We ran GGA-PBEsol on Mo2 Nb1 V1(110) in Fm-3m, cubic (6.6 Å film) and found that its work function Φ is 4.72 eV. When the (11-20) surface of Y5N in R-3m (3.5 Å film) is calculated with HSE, the work function Φ is 2.83 eV. We ran BEEF-vdW on C1 Hf3 Si1(110) in Cmcm, orthorhombic (6.5 Å film) and found that its work function Φ is 3.67 eV. We ran HSE on Ca1 Ir1 Ni1 P2(100) in I-4m2, tetragonal (7.9 Å film) and found that its work function Φ is 3.97 eV. We ran HSE12s on the (001) surface of CeRuSn in C2/m (19.2 Å film) and found that its work function Φ is 4.13 eV. When Au1 In1 Sb1(110) in F-43m, cubic (11.8 Å film) is calculated with r²SCAN, the work function Φ is 4.41 eV. When a 2D slab of Ge1 Sb1 Te3 is calculated with r²SCAN, the work function Φ is 4.97 eV. We ran r²SCAN+SOC on Mg1 Ti2 Zr3(110) in P4/mmm, tetragonal (8.5 Å film) and found that its work function Φ is 3.75 eV. We ran r²SCAN+SOC on the (010) surface of Pt5Al in Cmmm (17.5 Å film) and found that its work function Φ is 5.45 eV. We ran HSE12 on Au1 Mg3 Pd2 Sc3(10-10) in P-62m, hexagonal (18.7 Å film) and found that its work function Φ is 3.37 eV. When a 2D slab of Hf1 Se6 Ta1 Zr1 in R3, rhombohedral (1 layer) is calculated with rev-vdW-DF2, the work function Φ is 5.18 eV. When the (100) surface of NbAuAl in I4mm (8.9 Å film) is calculated with WC, the work function Φ is 4.01 eV. When the (010) surface of Pb4Cd2S3Se3 in C2/m (6.2 Å film) is calculated with MS1, the work function Φ is 4.33 eV. When Si2 V2 W1(100) in P4/mbm, tetragonal (19.3 Å film) is calculated with HSE, the work function Φ is 4.71 eV. We ran LDA on Ba1 In2 Y1(110) in P4/mmm, tetragonal (13.8 Å film) and found that its work function Φ is 3.29 eV. When ordered Mg0.2Zn0.8Pt(101) in P4/mmm, tetragonal (8.5 Å film) is calculated with LDA, the work function Φ is 4.68 eV.